{"compound": "NiAg2Cu5", "space_group": "Pmmm", "system": "substitutional zinc impurity at the copper site (next to 2 Ag and 10 Cu), 1 of 20 replaced", "method": "DFT-r2SCAN", "density of states within about 0.4 eV of the Fermi energy [states/eV per atom]": 0.406}
{"compound": "Y6MoSb2", "space_group": "P-62m", "system": "(10-10) surface, 21.0 Å film", "method": "DFT (LDA)", "density of states within about 0.2 eV of the Fermi energy [states/eV per atom]": 0.842}
{"compound": "Ba2AuP", "system": "slab cut parallel to the (110) plane, slab thickness of about 8 Å, indexed in the ordered cell, P atoms nearest the surface replaced with As", "method": "HISS", "E_vac − E_VBM [eV]": 3.19}
{"compound": "Sc5HfN6", "space_group": "C2/m", "system": "substitutional molybdenum impurity at the scandium site (site 1 of 3), 1 of 15 replaced", "method": "DFT-HSE06", "density of states within about 0.4 eV of the Fermi energy [states/eV per atom]": 0.115}
{"compound": "HfTi4N4", "space_group": "I4/m", "system": "neutral titanium interstitial, relative to the pure elements, supercell of 36 atoms", "method": "PET-OMAD-S (machine-learned potential)", "energy of formation [eV]": 6.54}
{"compound": "Ta3V3O13", "space_group": "Cm", "system": "S substituting for O (site 12 of 13), 1 in 26", "method": "DFT-PBEsol", "remark": "doubtful: it relaxed to a cell whose proportions differ from the given one's by over 8%", "calculated largest energy gap near the Fermi level [eV]": 1.747, "calculated HOMO-LUMO gap [eV]": 0.000}
{"compound": "Cu2GeSTe2", "space_group": "Imm2", "system": "(100) surface, 6.2 Å film", "method": "r2SCAN+SOC", "E_vac − E_VBM [eV]": 4.96}
{"compound": "La3GeS2", "space_group": "P-3m1", "system": "(11-20)-oriented surface, 4.2 Å thin film", "method": "DFT (LDA)", "workfunction [eV]": 2.83}